Calculated properties

When a gain peak (mostly the O-H stretch of hydrogen-bonded OH bonded to Si; the higher in wavenumber of 2 such) in the infrared difference spectrum (after less before, reacting groups only, field normal to the surface, 20 cm-1 line width) of the step Hf-O-H* + AlMe3 → Hf-O-AlMe2* + CH4 (earlier: HfCl4 binds at O-H and loses Cl as HCl, then H2O replaces the grafted group's Cl with OH, releasing HCl (three times)) on α-cristobalite SiO₂(101) surface with 4.9 single silanol groups per nm² (1.6 nm² cell) is calculated with r2SCAN+rVV10 (remark: not checked against measurements; the product may have lower forms), the IR intensity gain per cell, expressed as a single line of equal peak height is 130 km/mol.